Computed values

* rutile titanium dioxide, platinum replacing titanium (Pt<sub>Ti</sub>), charge +1, spin 1/2, about C1 symmetry, nucleus: O with 3 Ti at 1.93 to 1.99 Å, 2.76 Å from the atom with the most spin, mean of 2 alike: r2SCAN on HSE06 geometries ¹⁷O quadrupolar coupling constant C<sub>Q</sub> 1.49 MHz, spin-up minus spin-down electron count in the atom's Voronoi cell 0.018 electrons
* antimony telluride, Sb knock-on, tetradymite structure, bonded to 6 Te, 140-atom cell at 0 K, at r2SCAN+rVV10's lattice, kicked about 3° off [11-20], 43° from pointing at a bonded neighbour, on a line that passes 0.2 Å from the Sb atom 4.3 Å ahead, one trajectory after a recoil of 7.57 eV: r2SCAN molecular dynamics E<sub>kin</sub> of the PKA at 8.04 fs 7.39 eV, E<sub>kin</sub> of the PKA at 11.33 fs 7.21 eV, E<sub>kin</sub> of the PKA at 18.04 fs 6.63 eV, E<sub>kin</sub> of the PKA at 25.1 fs 5.72 eV, E<sub>kin</sub> of the PKA at 36.98 fs 3.85 eV, E<sub>kin</sub> of the PKA at 52.15 fs 1.90 eV
* a single Co adatom on Ta(110) with Ir in a quarter of its top layer: transition-state theory on PBEsol with r2SCAN+rVV10's prefactor (remark: not checked against measurements; the added element's arrangement is assumed) hopping rate per path in the easiest direction at 25 °C 0.20 s⁻¹, hopping rate per path in the easiest direction at 100 °C 99 s⁻¹, hopping rate per path in the easiest direction at 250 °C 110000 s⁻¹, hopping rate per path in the easiest direction at 400 °C 5.7e+06 s⁻¹
* the gas-phase dissociative ionization e⁻ + Fe(CO)3(py) → Fe(CO)2(py) + CO⁺ + 2 e⁻, py: pyridine: PBE0-D3(BJ)//ωB97X-D3(BJ) (remark: not checked against measurements) thermochemical threshold at 0 K 15.48 eV
* SiF<sub>3</sub>–OSiH<sub>3</sub> + H2O (aqueous Si–O cleavage, SiO<sub>2</sub> cluster model), no further explicit waters, etchant at 1 mol/L, associative path: ωB97M-V/SMD//B3LYP-D4 (remark: this method missed its lab check) E<sub>elec</sub>(RC) rel. to isolated reactants -16.8 kJ mol⁻¹, electronic energy change from the separated reactants to the first transition state (forming the Si-O bond) -10.3 kJ mol⁻¹, relative electronic energy of the first intermediate (adduct, separated reactants = 0) -18.2 kJ mol⁻¹, TS2 electronic energy (H transfer, vs. free reactants) 88.4 kJ mol⁻¹, electronic energy of the second reaction intermediate (adduct) measured from the reactants at infinite separation -0.6 kJ mol⁻¹, electronic energy of TS3 (Si-O bond cleavage) relative to the separated reactants 6.6 kJ mol⁻¹
* amorphous InZnO_x (In/Zn = 1/5), Zn atom (bonded to 4 O and 1 H; to 4 O without the defect; 1.78 Å from the defect) at an O vacancy with one H 2.7 Å away (charge -1; as H on metal; the missing O was bonded to 4 Zn; the metals nearest to the vacant site are Zn at 1.6 Å, Zn at 1.7 Å, Zn at 1.7 Å, Zn at 2.8 Å and Zn at 3.1 Å): HSE06 on r2SCAN geometries (remark: such values missed their lab check; a learned potential made the glass; metals trap two of the electrons, and in HSE06 such forms are almost never as stable as charge +1) C_Q(⁶⁷Zn) 8.1 MHz
* bare C54-TiSi2(001), recoil ejection of Si from the surface, kick 25° from the outward normal at a random open azimuth to the Si atom, which has 4 Si-Ti and 3 Si-Si bonds to the surface and is outermost, 1.57 nm² cell at 0 K, one trajectory after a recoil of 8.072 eV: r2SCAN molecular dynamics potential energy gained by the system at time 8.53 fs 0.42 eV, potential energy gained by the system at time 16.09 fs 0.91 eV, potential energy gained by the system at time 23.94 fs 1.41 eV, potential energy gained by the system at time 32.19 fs 2.21 eV, potential energy gained by the system at time 42.73 fs 3.25 eV, potential energy gained by the system at time 54.36 fs 3.89 eV
* amorphous In-Ga-Zn-O (In:Ga:Zn = 1:4:1), O atom (bonded to 3 Ga; 3.19 Å from the defect) at an O vacancy holding one H (charge -1; as H on metal; the missing O was bonded to 1 In and 2 Ga; nearest metals In at 1.8 Å, Ga at 1.8 Å, Ga at 2.4 Å, Ga at 3.2 Å and Ga at 3.3 Å): r²SCAN (remark: such values missed their lab check; a learned potential made the glass; metals trap two of the electrons, and in HSE06 such forms are almost never as stable as charge +1) nuclear quadrupole coupling constant C_Q of ¹⁷O 3.62 MHz, quadrupolar asymmetry parameter η<sub>Q</sub> 0.76
* glassy SnO<sub>2</sub>, reaction Sn-O + NH3 → Sn-NH2 + H-O of one molecule with one Sn-O bond, at the bond with the lowest transition state found: rev-vdW-DF2 on r2SCAN+rVV10 geometries (remark: barely checked against measurements; a learned potential made the glass; probably about 0.2 eV too low, to judge by coupled cluster on molecules; the search is unsure in glasses with a metal; the attacked bond doesn't fully break; includes the molecule's move from another atom, where it may react more easily) barrier height from the molecule's lowest-energy configuration adjacent to the bond 0.50 eV
* bare zinc-blende ZnS(110), etch step *SH + *SH → *S + H2S(g) (H2S forming from SH and a neighbouring SH; once the site has reacted with 2 HF), 1.22 nm² cell: r2SCAN+rVV10 (remark: not checked against measurements; a higher saddle may lie on the way; a lower path may exist; the initial surface may have a lower form; the saddle covers only a later part of the step; the saddle may be that of another motion) energy barrier from the start of the reaction path 1.46 eV
* monoclinic HfO<sub>2</sub>(-111) hydroxylated to 2.3 terminal OH/nm² and 2.3 bridging OH/nm², reaction O-H* + O-Mg(OH)* → (O)2Mg* + H2O (condensation; following O-H* + MgCp2 → O-Mg(C5H5)* + CpH and then O-Mg(C5H5)* + H2O → O-Mg(OH)* + CpH; the grafted Mg is bonded to two O and one OH of the surface), 1.31 nm² cell: transition-state theory on r2SCAN+rVV10 (remark: not checked against measurements; the products lie above the transition state) barrier-crossing rate constant at 100 °C expressed as log10(k/s⁻¹) -4.8, barrier-crossing rate constant at 200 °C expressed as log10(k/s⁻¹) -0.9, barrier-crossing rate constant at 300 °C expressed as log10(k/s⁻¹) 1.7, barrier-crossing rate constant at 400 °C expressed as log10(k/s⁻¹) 3.4
* Ni_Sc substitutional defect at the coincidence interface between Al<sub>3</sub>Sc(111) and O-terminated SiO<sub>2</sub>(0001) (α-quartz), substituting for Sc 3.0 Å from the interface plane, one solute atom per 0.87 nm², matched at 3:4 surface cells, rotated by 30°, SiO2 strained by 1.7% and 1.7%: r²SCAN (remark: not checked against measurements; an idealized interface, with no sites tried inside the SiO2; the partner has distorted; a lower structure may exist) energy of the segregated solute minus that of the solute on a substitutional site in bulk Al<sub>3</sub>Sc -0.82 eV
* Al(CH3CH(CH2)CH3)2(dmap) adsorbed on Al/Cu-terminated η2-CuAl(001) (axes b < c < a), dmap: 1-dimethylamino-2-propoxide: detailed balance with unit sticking on rev-vdW-DF2 (remark: this method missed its lab check on binding energies) log10(k<sub>d</sub>/s⁻¹) for desorption at 200 °C -4.1, log10(k<sub>d</sub>/s⁻¹) for desorption at 300 °C 0.0, log10(k<sub>d</sub>/s⁻¹) for desorption at 400 °C 2.9
* wet-chemical Si-Ge bond oxidation in SiGe (Si(OH)<sub>3</sub>-GeH<sub>3</sub> cluster) by aqueous H<sub>2</sub>O<sub>2</sub> containing HF, 3 further explicit waters, etchant at 1 mol/L, its parts already together, multistep oxidation: PBE0-D3(BJ)/SMD//B3LYP-D4 (remark: this method missed its lab check; in ωB97M-V/SMD it lies below a neighboring minimum, so is no barrier from that side) Gibbs energy of activation for TS1 measured from the separated reactants (Si-O formation and H transfer, 25 °C) 64.2 kJ mol⁻¹
* aqueous cleavage of the Si-O bond of Si(OSi(OH)3)F2-OSi(OH)3 (a cluster model of SiO2) by acid hydrolysis with H3O⁺, 3 further explicit waters, etchant at 1 mol/L, associative path: ωB97M-V/SMD//B3LYP-D4 (remark: this method missed its lab check; probably too high, as the hydronium must stay beside the bond) ΔE(IM3, adduct) relative to separated reactants -10.0 kJ mol⁻¹, E<sub>elec</sub> rel. to isolated reactants (TS4, Si-O breaking) -7.5 kJ mol⁻¹, E<sub>el</sub>(product complex) − E<sub>el</sub>(separated reactants) -28.4 kJ mol⁻¹
* ScF3(100) at its fivefold site, ligand transfer F* + AlCl2(CH3) → Cl* + AlFCl(CH3), which hands Cl to a top Sc atom (originally bonded to 5 F), 1.62 nm² cell: r2SCAN+rVV10 (remark: not checked against measurements) adsorption energy of the reactant in the initial state, negative when bound -3.01 eV, ΔE (separated reactants → separated products) -0.20 eV
* IGZO, O knock-on, layered, Ga/Zn-ordered structure, axes b < a < c, bonded to 2 Ga and 2 Zn, 182-atom cell at 0 K, kicked along [0.54 1 0.46], 52° from pointing at a bonded neighbour, on a line that passes 1.1 Å from the In atom 4.6 Å ahead, one trajectory after a recoil of 14.3 eV: HSE06 on r2SCAN geometries (remark: not checked against measurements; may be off, as a trajectory didn't conserve energy well; may depend on the k-points and the cell's size) excess potential energy ΔE<sub>pot</sub> over the pristine lattice at the trajectory's highest-energy snapshot 11.76 eV
* antiparallel CdBr<sub>2</sub> homobilayer with an interlayer registry midway between AbC AcB and AbC BaC, sites lettered from the bottom, anions in capitals: DFT-LDA (remark: not checked against measurements) stacking energy with respect to AbC AcB 13.07 meV per unit cell, van der Waals gap (distance between facing atomic planes) 3.156 Å
* wurtzite aluminum nitride, sulfur–zirconium defect pair (S<sub>N</sub>–Zr<sub>Al</sub>), charge 0, spin 1, about C3v symmetry, nucleus: Al with 3 N at 1.85 to 1.87 Å and 1 S at 2.19 Å, 3.77 Å from the atom with the most spin, mean of 3 alike: DD-PBE0 on HSE06 geometries (remark: the isotropic part lacks core polarization) ²⁷Al Fermi contact coupling A<sub>iso</sub> 17.6 MHz, ²⁷Al dipolar hyperfine coupling b (A<sub>∥</sub> = a<sub>iso</sub> + 2b) 1.48 MHz
* gas-phase dissociation Ge(MeCp)2 → Ge(MeCp) + MeCp: ωB97M-V//ωB97X-D3(BJ) (remark: not checked against measurements) bond dissociation energy (BDE) at 0 K 2.70 eV
* ruthenium monosilicide in Pm-3m, under a constant hydrostatic tension of 2 GPa, in tension along [111], other stresses relaxed, stress and strain counted from the hydrostatic state: GGA-PBEsol (remark: past the first instability in r2SCAN) true stress at 7.5% elongation 13.3 GPa, true stress at 10% elongation 16.1 GPa, true stress at 12.5% elongation 18.2 GPa, true stress at 15% elongation 19.4 GPa, true stress at 17.5% elongation 20.2 GPa, true stress at 20% elongation 20.6 GPa
* heterobilayer of PtSSe over GaS, AbbA CbA stacked, with the PtSSe layer's S, Pt and Se planes in that order going up, sites lettered from the bottom, anions in capitals, strained to a common lattice: DFT-LDA (remark: not checked against measurements) stacking energy relative to AbbA BaC -19.54 meV per unit cell, van der Waals gap (distance between facing atomic planes) 2.642 Å, potential step (top vacuum minus bottom vacuum) 364.4 mV, interlayer shear mode frequency in the rigid-layer approximation 25.5 cm^-1, rigid-layer compressional mode frequency 27.7 cm^-1
* bare In0.5Ga0.5As(110), N atom (bonded to 2 H and N) of intact adsorbed N2H4, coverage 0.69 per nm²: r2SCAN ΔSCF on r2SCAN+rVV10 geometries (remark: not checked against measurements; the alloy is an ordered stand-in) chemical shift ΔE<sub>b</sub> of the nitrogen 1s binding energy relative to nitrogen bonded to 2 hydrogen atoms and to nitrogen in N<sub>2</sub>H<sub>4</sub> vapour -1.25 eV, initial-state contribution to the N 1s core-level shift relative to N bonded to 2 H and N in gas-phase N<sub>2</sub>H<sub>4</sub> 1.27 eV, N 1s final-state shift vs. N with 2 H and one N as nearest neighbors in N<sub>2</sub>H<sub>4</sub> vapor -2.52 eV
* HCOOH* dissociation into HCO* and OH* on Mo(110) with 1.8 preadsorbed CH<sub>2</sub>CHCHCH<sub>2</sub> per nm², 1.12 nm² cell: rev-vdW-DF2 (remark: this method missed its lab check on clean surfaces' barriers; the layer has a lower arrangement that the search missed; any barrier to entering the layer is left out) E<sub>a</sub>,app (from the gas-phase reactant) -1.44 eV